3R-CuInO₂ by RPBE (remark: the highest of several in any direction) => LO phonon at Γ 639 cm⁻¹